First-principles data

ωB97M-V//r²SCAN+rVV10 predicts that the reaction Al(CH3)3(g) → Al(CH3)2* + CH3* (dissociative adsorption; Al(CH3)2 goes to the N atom and CH3 to the Ga atom) at two top atoms that face each other across a trough (bare Ga and bare N) on clean GaN(101̄0) surface (1.32 nm² cell) (remark: r2SCAN+rVV10 missed its lab check on barriers) has an energy barrier measured from the adsorbed state of 0.15 eV, a transition state energy with respect to the isolated reactants of -2.08 eV and a reverse activation energy of 0.43 eV.
RPBE//r²SCAN+rVV10 predicts that the reaction La-O-H* + ZrCl4 → La-O-ZrCl3* + HCl (next cycle's ligand exchange; following O-H* + LaCp3 → O-La(C5H5)2* + CpH and then O-La(C5H5)2* + H2O → O-La(C5H5)(OH)* + CpH and then O-La(C5H5)(OH)* + H2O → O-La(OH)2* + CpH; the grafted La is bonded to two O and two OH of the surface) on α-cristobalite SiO₂(101) slab with 4.9 single Si–OH groups per square nanometer of surface (1.63 nm² cell) (remark: r2SCAN+rVV10 missed its lab check on barriers; a lower path may exist; the starting surface has a lower form) has a reaction barrier with respect to the adsorbed initial state of 0.90 eV, an E_TS relative to the separated reactants of -0.17 eV, a backward barrier from an intermediate of 0.29 eV and an overall activation energy (maximum energy increase from any state to any later state, including desorption) of 0.90 eV.
HSE06-D3(BJ)//r²SCAN+rVV10 predicts that the reaction GeH3SiH3(g) → GeH3* + SiH3* (dissociative adsorption) at the two atoms of one dimer (bare Si and bare Si) on otherwise chlorine-terminated Si(001)-2×1 surface (2.36 nm² cell) (remark: r2SCAN+rVV10 missed its lab check on barriers; a lower path may exist) has a reaction barrier with respect to the adsorbed initial state of 0.85 eV, an E_TS relative to the separated reactants of -0.10 eV and a reverse activation energy of 2.76 eV.
HSE06-D3(BJ)//r²SCAN+rVV10 gives the reaction BCl3 → BCl2* + Cl* (dissociative adsorption) on bare (0001) surface of α-Al₂O₃ (1.37 nm² cell) (remark: r2SCAN+rVV10 missed its lab check on barriers) an energy barrier measured from the adsorbed state of 0.10 eV and a transition state energy with respect to the isolated reactants of -2.03 eV.
HSE06-D3(BJ)//r²SCAN+rVV10 with a ωB97M-V cluster correction gives the etch step (*N)2(*NH)SiCl + HF(g) + NH3(g) → (*N)2SiClF + *NH2 + NH3(g) (HF breaking the Si-N back bond (to *NH), with NH3 as the proton's relay) on β-Si3N4(0001) with 6.0 Cl and 6.0 NH per nm² (1.50 nm² cell) (remark: r2SCAN+rVV10 missed its lab check on barriers; other bonds change too; the path runs on past a lower adduct; the saddle may be that of another motion) a ΔE‡ from an intermediate of 2.58 eV, a barrier height relative to the separated reactants of 1.22 eV, a reverse activation barrier measured from an intermediate state of 1.49 eV and an overall activation energy (maximum energy rise from any state to any later state, desorption included) of 2.79 eV.
RPBE//r²SCAN+rVV10 predicts that the etch step (*Sb)2GaF → the surface without it + GaF(g) (GaF leaving; once the site has reacted with 1 HF) on bare GaSb(110) (1.58 nm² cell) (remark: not checked against measurements; a lower path may exist; it's only for a move to another site; the saddle may be that of another motion) has a forward activation energy of 1.46 eV, a reverse activation energy from the adsorbed products of 1.18 eV and an overall energy barrier, desorption included (largest energy rise from any state to any later state) of 1.46 eV.
rev-vdW-DF2//r²SCAN+rVV10 gives the reaction SiH2Cl2(g) → SiH2Cl* + Cl* (dissociative adsorption; SiH2Cl goes to the Ge atom and Cl to the Sn atom) at neighbouring atoms of two dimers in one row (bare Ge and bare Sn) on otherwise H-passivated Ge(001)-2×1 surface (2.56 nm² cell) (remark: r2SCAN+rVV10 missed its lab check on barriers) an energy barrier measured from the adsorbed state of 0.56 eV, a transition state energy with respect to the isolated reactants of 0.12 eV, a reverse activation energy of 1.40 eV and an energetic span of the reaction path (largest rise from any state to a later one) of 0.56 eV.
HSE06-D3(BJ)//r²SCAN+rVV10 gives the reaction O-SnCl3* + H2O → O-SnCl2(OH)* + HCl (co-reactant's ligand exchange; following O-H* + SnCl4 → O-SnCl3* + HCl; the grafted Sn is bonded to one O and two OH of the surface) on hydroxylated β-Ga₂O₃ substrate, (010) face, OH site density 5.8 nm^-2 (terminal) and 5.8 nm^-2 (bridging) (1.37 nm² cell) (remark: r2SCAN+rVV10 missed its lab check on barriers; a higher saddle may lie on the way; the barrier may be largely the molecule's release from another site; the products lie above the transition state; the saddle covers only part of the step) an energy barrier measured from the adsorbed state of 1.12 eV, a transition state energy with respect to the isolated reactants of 0.34 eV and an overall activation energy, largest rise from any state to a later one, with desorption included of 1.42 eV.
rev-vdW-DF2//r²SCAN+rVV10 gives the ligand transfer F* + SiHCl(CH3)2 → Cl* + SiHF(CH3)2, which hands Cl to a top Ca atom (originally bonded to 7 F) on CaF₂(111) (1.52 nm² cell) (remark: r2SCAN+rVV10 missed its lab check on barriers; a barrierless path may exist; a lower path may exist) an energy barrier from the adsorbed state of 0.63 eV, a TS energy relative to separated reactants of 0.30 eV, a reverse activation energy from the adsorbed products of 1.12 eV and an overall energy barrier, desorption included (largest energy rise from any state to any later state) of 0.63 eV.
HSE06-D3(BJ)//r²SCAN+rVV10 gives the reaction O-Ti(OiPr)3* → O-TiH(OiPr)2* + Me2C=O (β-hydride elimination; following O-H* + Ti(OiPr)4 → O-Ti(OiPr)3* + iPrOH; the grafted Ti is bonded to one O and one OH of the surface) on hydroxylated anatase TiO₂(001) (4.7 terminal OH nm⁻²) (1.28 nm² cell) (remark: not checked against measurements; the saddle may be that of another motion) an activation energy barrier (E_a) of 2.28 eV and a reverse activation energy from the adsorbed products of 0.26 eV.
RPBE//r²SCAN+rVV10 predicts that the reaction N2H4 → NHNH2* + H* (dissociative adsorption) on bare monoclinic ZrO₂(1̄11) (1.33 nm² cell) (remark: r2SCAN+rVV10 missed its lab check on barriers; a higher saddle may lie on the way) has a reaction barrier with respect to the adsorbed initial state of 0.87 eV, an E_TS relative to the separated reactants of 0.03 eV and a reverse activation energy of 0.25 eV.
RPBE//r²SCAN+rVV10 predicts that the etch step CH2F2(g) → CH2F (on 1 As) + F (on 1 In) (CH2F2 breaking its C-F bond) on bare InAs(110) slab (1.57 nm² cell) (remark: not checked against measurements) has an activation energy E_a with respect to the adsorbed reactant state of 1.09 eV, a barrier height relative to the separated reactants of 1.15 eV, a reverse activation energy of 1.40 eV and an overall E_a (max. rise from any state to a later state) of 1.15 eV.
r²SCAN+rVV10 gives the etch step *OH + *OH → *O + H2O(g) (H2O forming from OH and a neighbouring OH; once the site has reacted with 2 HF) on bare hexagonal La2O3(0001) (1.20 nm² cell) (remark: not checked against measurements; a higher saddle may lie on the way; other bonds change too; the initial surface may have a lower form; the saddle covers only a later part of the step) an activation energy barrier of 0.78 eV and an overall activation energy (maximum energy rise from any state to any later state, desorption included) of 1.32 eV.
r²SCAN on r²SCAN+rVV10 geometries gives the reaction Si-O + NH3 → Si-NH2 + H-O of one molecule with one Si-O bond in amorphous Zn2SiO4 (at one 1.65 Å bond picked for a low product, with the attacked Si bonded to 4 O, and the leaving O to 1 Si and 2 Zn at angles of 119° and 123° to the bond) (remark: barely checked against measurements; a learned potential made the glass; other bonds change too; probably about 0.2 eV too low, to judge by coupled cluster on molecules; the search is unsure in glasses with a metal; includes the molecule's move from another atom, where it may react more easily) an E_a (from the molecule's lowest state next to the bond) of 0.35 eV.
r²SCAN+rVV10 predicts that the etch step (*Ge)3GeBr + HF(g) → (*Ge)3GeF + HBr(g) (HF replacing Br) on Ge(111), with one Br on each top Ge atom (1.25 nm² cell) (remark: this method missed its lab check on barriers; a higher saddle may lie on the way) has an energy barrier from the adsorbed state of 1.43 eV, a TS energy relative to separated reactants of 1.22 eV and a reverse activation energy from the adsorbed products of 1.02 eV.
ωB97M-V//r²SCAN+rVV10 gives the ligand transfer F* + SnCl4 → Cl* + SnFCl3, which hands Cl to a top Zr atom (originally bonded to 6 F) on β-ZrF4(-111) (1.80 nm² cell) (remark: r2SCAN+rVV10 missed its lab check on barriers; a lower path may exist; the saddle may be that of another motion) an energy barrier from the adsorbed state of 0.65 eV, a TS energy relative to separated reactants of 0.07 eV, a reverse activation energy from the adsorbed products of 0.34 eV and an overall energy barrier, desorption included (largest energy rise from any state to any later state) of 1.23 eV.
rev-vdW-DF2//r²SCAN+rVV10 predicts that the reaction Cu(acac)2 → Cu(acac)* + acac* (dissociative adsorption) on clean Al(111) (1.10 nm² cell) (remark: r2SCAN+rVV10 missed its lab check on barriers; a barrierless path may exist; a higher saddle may lie on the way; crowded by its periodic images; the saddle covers only a later part of the step) has an activation energy relative to the initial point of the path of 0.05 eV and a transition state energy with respect to the isolated reactants of -2.94 eV.
PBE0-D3(BJ) on r²SCAN+rVV10 geometries predicts that the reaction Si-Si + H2 → Si-H + H-Si of one molecule with one Si-Si bond in non-crystalline SiOₓ of composition x = 1.5 (Si₄₄O₆₆ cell) (at the bond with the lowest transition state found) (remark: barely checked against measurements; the glass is a bond-switching model; probably about 0.2 eV too low, to judge by coupled cluster on molecules) has an E_a (from the molecule's lowest state next to the bond) of 1.49 eV.
rev-vdW-DF2//r²SCAN+rVV10 gives the etch step PF3(g) → F (on 1 Ti) + PF2 (on 1 O and 1 Ti) (PF3 breaking its P-F bond) on tetragonal SrTiO₃(001) (clean, TiO₂-terminated) (1.21 nm² cell) (remark: not checked against measurements) an energy barrier from the adsorbed state of 0.03 eV, a TS energy relative to separated reactants of -0.44 eV, a reverse activation energy of 1.43 eV and an effective barrier, defined as the largest rise from any state to a later state of 0.03 eV.
rev-vdW-DF2//r²SCAN+rVV10 predicts that the reaction SiH3* → SiH2* + H* (decomposition of an adsorbed fragment; the group's H moves to a surface C atom that is two bonds from its site) at two neighbouring top atoms (C-SiH3 and bare C) on otherwise H-covered diamond(111) (0.88 nm² cell) (remark: r2SCAN+rVV10 missed its lab check on barriers) has a reaction barrier of 0.39 eV and a reverse activation energy of 0.86 eV.
ωB97M-V//r²SCAN+rVV10 gives the reaction PH2C(CH3)3(g) → PHC(CH3)3* + H* (dissociative adsorption; PHC(CH3)3 goes to the As atom and H to the Ga atom) at two top atoms that face each other across a trough (bare Ga and bare As) on clean GaAs(110) (1.35 nm² cell) (remark: r2SCAN+rVV10 missed its lab check on barriers; a higher saddle may lie on the way) an energy barrier measured from the adsorbed state of 1.54 eV, a transition state energy with respect to the isolated reactants of 0.32 eV and a reverse activation energy of 0.60 eV.
rev-vdW-DF2//r²SCAN+rVV10 predicts that the reaction NH3 → NH2* + H* (dissociative adsorption) on bare Ta(110) (1.23 nm² cell) (remark: r2SCAN+rVV10 missed its lab check on barriers) has an energy barrier measured from the adsorbed state of 0.67 eV, a transition state energy with respect to the isolated reactants of -0.40 eV and a reverse activation energy of 1.95 eV.
ωB97M-V//r²SCAN+rVV10 gives the ligand transfer O* + TiF4 → O-TiF3* + F*, which hands F to a top Sn atom (originally bonded to 5 O) on bare rutile SnO2(110) (1.29 nm² cell) (remark: not checked against measurements; a higher saddle may lie on the way; sensitive to the slab's thickness; the saddle may be that of another motion) an energy barrier from the adsorbed state of 0.33 eV, a TS energy relative to separated reactants of -1.92 eV, a reverse activation energy of 0.29 eV and an effective barrier, defined as the largest rise from any state to a later state of 0.33 eV.
RPBE//r²SCAN+rVV10 gives the ligand transfer F* + BCl3 → Cl* + BFCl2, which hands Cl to a top Sc atom (originally bonded to 5 F; already with 1 Cl in place of as many F) on five-coordinate site of ScF₃(100) (1.62 nm² cell) (remark: r2SCAN+rVV10 missed its lab check on barriers; a higher saddle may lie on the way; a lower path may exist; other bonds change too; the barrier may be largely the molecule's release from another site; the saddle covers only part of the step; the saddle may be that of another motion) an energy barrier from the adsorbed state of 0.62 eV, a TS energy relative to separated reactants of 0.49 eV and an activation energy of the reverse reaction, measured from an intermediate of 0.46 eV.
RPBE//r²SCAN+rVV10 gives the etch step *InCl2 + Cl2(g) → *InCl2-Cl + Cl (on 1 P), where Cl is shared with In (Cl2 splitting its Cl-Cl bond; once the site has reacted with 2 Cl2) on clean (110) surface of InP (1.47 nm² cell) (remark: not checked against measurements; a barrierless path may exist; a higher saddle may lie on the way; a lower path may exist; the reference surface relaxed to a lower form; the saddle covers only a later part of the step) a forward activation energy, relative to the initial state (IS) of 0.65 eV and a TS energy relative to separated reactants of -1.93 eV.
rev-vdW-DF2//r²SCAN+rVV10 gives the reaction O-H* + GaMe3 → O-GaMe2* + CH4 (first ligand exchange) on wurtzite-phase ZnO(101̄0) carrying 3.0 terminal OH/nm², 3.0 bridging OH/nm² and 3.0 H₂O/nm² (1.34 nm² cell) (remark: r2SCAN+rVV10 missed its lab check on barriers) an energy barrier measured from the adsorbed state of 0.62 eV, a transition state energy with respect to the isolated reactants of -0.13 eV, a reverse activation energy from the adsorbed products of 1.95 eV and an overall activation energy, largest rise from any state to a later one, with desorption included of 0.62 eV.
RPBE//r²SCAN+rVV10 gives the ligand transfer O* + Hacnac → O-H* + acnac* (acnac = 4-iminopent-2-en-2-olate), which hands acnac to a top Mg atom (originally bonded to 5 O) on bare MgO(100) (1.41 nm² cell) (remark: not checked against measurements; the ligand ends on another atom) an energy barrier from the adsorbed state of 0.40 eV, a TS energy relative to separated reactants of 0.46 eV, a reverse activation energy of 0.12 eV and an effective barrier, defined as the largest rise from any state to a later state of 0.46 eV.
HSE06-D3(BJ)//r²SCAN+rVV10 predicts that the etch step CH2F2(g) → CH2F (on 1 As) + F (on 1 Ga) (CH2F2 breaking its C-F bond) on bare In₀.₅Ga₀.₅As(110) slab (1.46 nm² cell) (remark: not checked against measurements; the alloy is an ordered stand-in) has an activation energy E_a with respect to the adsorbed reactant state of 1.02 eV, a barrier height relative to the separated reactants of 0.67 eV, a reverse activation energy of 1.59 eV and an overall E_a (max. rise from any state to a later state) of 1.02 eV.
RPBE//r²SCAN+rVV10 predicts that the reaction F* + SiF3* → SiF4 (ligand's removal by a reducing agent's fragment; following SiF4 → SiF3* + F*; the grafted Si is bonded to three W of the surface) on clean W(110) (1.13 nm² cell) (remark: not checked against measurements; the saddle covers only part of the step) has an activation energy barrier (E_a) of 0.64 eV and an activation energy of the reverse reaction starting from an intermediate of 0.60 eV.
r²SCAN+rVV10 gives the reaction AsH3(g) + Cl* → AsH2* + HCl(g) (exchange with a surface group; the molecule's H atom bonds to the surface group's Cl atom, and the rest of the molecule stays on the surface) at a surface Ga atom on (110) face of GaP, otherwise bare (a neighbouring P bears H, 1.25 nm² cell) (remark: not checked against measurements; the barrier may be largely the molecule's release from another site) a reaction barrier with respect to the adsorbed initial state of 1.38 eV, an E_TS relative to the separated reactants of 0.41 eV, a reverse activation energy relative to the adsorbed products of 0.03 eV and an overall activation energy (maximum energy increase from any state to any later state, including desorption) of 1.80 eV.
PBE0-D3(BJ) on r²SCAN+rVV10 geometries gives the reaction In-O + H2S → In-SH + H-O of one molecule with one In-O bond in amorphous phase of InGaZnO₄ (at one 2.12 Å bond picked as typical, with the attacked In bonded to 5 O, and the leaving O to 4 In at angles of 90°, 99° and 117° to the bond) (remark: barely checked against measurements; a learned potential made the glass; other bonds change too; probably about 0.2 eV too low, to judge by coupled cluster on molecules; the search is unsure in glasses with a metal; includes the molecule's move from another atom, where it may react more easily; the attacked bond doesn't fully break) an E_a (from the molecule's lowest state next to the bond) of 0.58 eV.
r²SCAN+rVV10 predicts that the ligand transfer F* + Al(C2H5)3 → C2H5* + AlF(C2H5)2, which hands C2H5 to a top Al atom (originally bonded to 6 F) on (011̄2) surface of α-AlF₃ at its hexacoordinate site (1.92 nm² cell) (remark: this method missed its lab check on barriers; a higher saddle may lie on the way; a lower path may exist) has an energy barrier from the adsorbed state of 1.32 eV, a TS energy relative to separated reactants of -0.72 eV and a reverse activation energy from the adsorbed products of 0.80 eV.